Simulation summary

We ran r²SCAN+rVV10 on the etch step (*Si)(*SiH)2Si• + CCl4(g) → (*Si)(*SiH)2SiCl + CCl3(g) (the dangling bond taking Cl from CCl4) on Si(110):H (1 H per top Si) (1.25 nm² cell) (remark: this method missed its lab check on barriers; no saddle was found; semilocal DFT tends to lower or remove radicals' barriers; the barrier from the intact adsorbed state is unknown) and found that its ΔE‡ relative to the initial state of the path is 0.00 eV and its overall activation energy (maximum energy rise from any state to any later state, desorption included) is 0.29 eV.

When the gas-phase dissociative ionization e⁻ + LaH(OEt)2 → LaH(OEt) + OEt⁺ (rearranged) + 2 e⁻ is calculated with ωB97M-V//ωB97X-D3(BJ) (remark: not checked against measurements), the 0 K thermochemical limit for the reaction is 11.09 eV.

When an O atom (bonded to 3 In and 1 Zn; to 3 In without the defect; 2.70 Å from the defect) at an O vacancy (charge +2; the missing O was bonded to 2 In and 2 Zn; nearest metals Zn at 2.3 Å, In at 2.4 Å, In at 2.4 Å, Zn at 2.7 Å and In at 3.8 Å) in amorphous In-Zn oxide (In:Zn = 5:1) is calculated with LAK on r²SCAN geometries (remark: such values missed their lab check; a learned potential made the glass), the nuclear quadrupole coupling constant C_Q of ¹⁷O is -2.27 MHz.

We ran r²SCAN on r²SCAN+rVV10 geometries on a C atom (in C5H4F3O2, which has no bond to the surface; bonded to 3 F and C) of reacted trifluoroacetylacetone (enol) (split into C5H4F3O2 (with no bond to the surface) and H (on N)) on β-Si3N4(0001) with 6.0 NH2 and 6.0 NH per nm² (coverage 0.67 per nm²) (remark: other products may be lower; less sure, as electrons probably drifted into a level that the hole pulls down) and found that its Bader charge of C with the core hole (hole charge included) is 0.89 e and its increase in the adsorbate's Bader electron population with the core hole (an overestimate of the charge transfer) is 0.06.

When the elementary reaction Si₂H₆* → SiH₃SiH₂* + H* on the Si-terminated (111) surface of C54-phase TiSi₂ at a preadsorbed F coverage of 15.4 nm⁻² (1.36 nm² cell) is calculated with RPBE//rev-vdW-DF2 (remark: the layer has a lower arrangement that the search missed; the surface itself rearranges; counts from the reactant's rearranged layer; the top may be too high, as its layer is in a higher form than the reactant's; may include a further rebuilding of the surface; it binds differently on the clean surface), the E_TS(covered) − E_TS(clean), both relative to the gas phase is 2.22 eV.

When the etch step (*O)SiF3 + HF(g) → *OH + SiF4(g) (HF breaking the last Si-O back bond; once the site has reacted with 2 HF) on α-cristobalite SiO₂(101) with a surface NH₂ density of 4.9 nm⁻² (1.63 nm² cell) is calculated with rev-vdW-DF2//r²SCAN+rVV10 (remark: not checked against measurements; a better way to the gas may need less; the surface is metastable, as it has a lower form), the energy required to desorb the volatile reaction product is 0.40 eV.

When a shorted capacitor of polar (Pca21) Hf0.5Zr0.5O2 (001) between O-ended IrO2(100) electrodes (8 cation planes thick, ordered alloy, rutile IrO2 strained to fit the film, abrupt single-domain model, polarization counted from cubic fluorite, with 1 O removed for each outermost cation at its top interface, polarized toward the top interface) is calculated with LDA on r²SCAN+rVV10 geometries (remark: not checked against measurements; some inner layers became tetragonal or distorted; an electrode reconstructed; the reference film became distorted at an interface), the change in conduction band offset at the top electrode relative to the stoichiometric interface is -0.07 eV.

We ran HSE06 ΔSCF on r²SCAN geometries on the Zn(Ga)–C(O) complex in beta-gallia [C2/m, no. 12] (charge +3, on the O site with 3 Ga at 1.84 to 1.94 Å and the Ga site with 4 O at 1.84 to 1.87 Å, atom: C with 3 O at 1.28 to 1.31 Å, part of the defect) (remark: such values missed their lab check) and found that its C 1s core-level binding energy shift relative to interstitial C in charge state +4 is -0.82 eV.